Computed values

Calculations on Ga substituting for Sn (site 1 of 5) in Sn5Ge2Si5 in P1 (1 in 10) with HSE06 hybrid DFT (remark: doubtful: it includes the strain energy of another functional's geometry) yield a substitution energy E_sub of -0.16 eV. With r2SCAN+rVV10+SOC, we obtain for Ta at the Sb position (next to 6 Se) in Sb2Se2Te in R3m (1/14 substitution) a substitution energy E_sub of -0.42 eV. With HSE06 hybrid DFT, we obtain for a (001)-oriented film of barium cobalt nitride (Ba2CoN2) (thickness: approx. 13 Å, indexing: ordered cell, substitution: O for outermost N) (remark: doubtful) a computed bandgap energy of 0.57 eV. With r2SCAN meta-GGA, we obtain for neutral antisite Ti on the W sublattice (next to 12 Ti and 2 W) in Ti-W compound TiW in Pmmn (supercell of 32 atoms) a DOS within ~0.4 eV of E_F of 1.150 states/eV per atom. With HSE06 hybrid DFT, we obtain for Nb at the Ta position in Br5ClCs2Ta in I4mm (1/4 substitution) a DOS within ~0.4 eV of E_F of 0.414 states/eV per atom. With HSE06 hybrid DFT, we obtain for the (10-10) facet of Sr-Au-Cu-Ga compound SrAu4CuGa2 in R-3m (t_film = 5.1 Å) an E_vac − E_F of 3.65 eV. Calculations on the (010) facet of SeTe2Zn3 in Cc (t_film = 18.8 Å) with DFT-LDA (remark: doubtful: it includes the strain energy of another functional's geometry) yield an E_surf of 0.45 J/m2. With AM05, we obtain for Cl at the B position in magnesium rhodium gallium boride (Mg2Rh5GaB2) in P4/mbm (1/8 substitution) a DOS within ~0.4 eV of E_F of 0.314 states/eV per atom. With SCAN, we obtain for the (11-20) facet of ordered ZnS0.5Te0.5 in R3m (t_film = 8.1 Å) a computed minimum direct band gap of 2.232 eV. Calculations on the Y-Lu-Ni-In compound Y2LuNi3In3 in Amm2 with r2SCAN meta-GGA yield a formation energy from the elements of -0.56 eV per atom. Calculations on the (10-11) facet of Ta-W-Mo compound TaW2Mo2 in R-3m (t_film = 11.2 Å) with DFT-LDA (remark: doubtful: it includes the strain energy of another functional's geometry) yield an E_surf of 4.19 J/m2. Calculations on a neutral missing Br atom in BrFeO in P2/c (supercell of 24 atoms) with HSE12 (remark: doubtful) yield a computed largest energy gap near the Fermi level of 1.773 eV. Calculations on MoS3SeTa in Pmc21 with r2SCAN meta-GGA (remark: doubtful: it includes the strain energy of another functional's geometry) yield a formation energy from the elements of -1.04 eV per atom. Calculations on the (110) surface of AuNiSb in F-43m (10.6 Å film) with HISS+SOC (remark: doubtful) yield a DOS within ~0.2 eV of E_F of 0.441 states/eV per atom. With r2SCAN+D3(BJ), we obtain for S4Sb6Te5 in Cm a formation energy from the elements of -0.18 eV per atom. Calculations on neutral antisite Se on the Mo sublattice in MoNbS2Se2 in P-6m2 (supercell of 24 atoms) with rev-vdW-DF2 yield a DOS within ~0.4 eV of E_F of 0.582 states/eV per atom. Calculations on Si at the In position in Mg-In compound Mg4In3 in P63/m (Si doping level: 5.56%) with r2SCAN meta-GGA yield a DOS within ~0.4 eV of E_F of 0.387 states/eV per atom. Calculations on Se at the W position (5-fold site) in alpha-La2O9W2 (1/4 substitution) with DFT-LDA (remark: doubtful: it includes the strain energy of another functional's geometry) yield a substitution energy E_sub of 6.12 eV. Calculations on a neutral missing Rb atom in rubidium thallium sulfide (RbTlS) in C2/m (36-atom supercell, referenced to the pure elements) with vdW-DF-cx (remark: doubtful: it includes the strain energy of another functional's geometry) yield a defect formation energy of 2.81 eV. With DFT (PBEsol), we obtain for copper zinc gallium telluride (CuZn2GaTe4) in I-42m a computed largest energy gap near the Fermi level of 0.704 eV and a computed HOMO-LUMO gap of 0.704 eV. With HSE06 hybrid DFT, we obtain for the (001) facet of scandium niobium germanide (ScNbGe) in P4/nmm (t_film = 7.4 Å) an E_vac − E_F of 2.45 eV. With r2SCAN meta-GGA, we obtain for a (110) film of FePd2Zn (about 8 Å thick) a DOS within ~0.2 eV of E_F of 0.504 states/eV per atom, a spin polarization P close to the Fermi level of -61.57 % and a maximum spin magnetic moment on a single atom of 3.342 μB. Calculations on a sheet of TiS2I2 in P-1 (1 layer) with HSE06+D3 yield a cleavage energy of 0.17 J/m2. Calculations on the (101) facet of CHf2N in I41/amd (t_film = 8.1 Å) with r2SCAN meta-GGA yield a DOS within ~0.2 eV of E_F of 0.178 states/eV per atom. With r2SCAN+rVV10, we obtain for As10In11Sb2Zn in Fmm2 (remark: doubtful) a maximum spin magnetic moment on a single atom of 0.057 μB. Calculations on Mg6Se2STe3 in P31m with DFT (PBEsol) yield a formation energy from the elements of -1.02 eV per atom. With HSE06 hybrid DFT, we obtain for the (010) facet of Pt-Pd compound PtPd5 in C2/m (t_film = 4.1 Å) a computed bandgap energy of 0.00 eV. Calculations on yttrium scandium nitride (YSc4N5) in I4/m with r2SCAN meta-GGA (remark: doubtful) yield an electron effective mass of 0.24 m0. Calculations on Ni at the Zn position in Zr-Ru-Zn compound Zr3RuZn2 in P-3m1 (1/12 substitution) with SOGGA11 (remark: doubtful: it includes the strain energy of another functional's geometry) yield a substitution energy E_sub of -0.37 eV. Calculations on the (11-20) surface of CsFeGaF6 in P312 (8.1 Å film) with r2SCAN meta-GGA yield an ionisation energy of 4.28 eV. Calculations on ordered Mg0.5Cd0.5Se in P3m1 with r2SCAN+rVV10 yield a computed largest energy gap near the Fermi level of 1.644 eV and a computed HOMO-LUMO gap of 1.644 eV. Calculations on neutral Li in an interstitial position in CNa2S3 in C2/c (36-atom supercell, referenced to the pure elements) with r2SCAN+D4 yield a defect formation energy of -0.66 eV.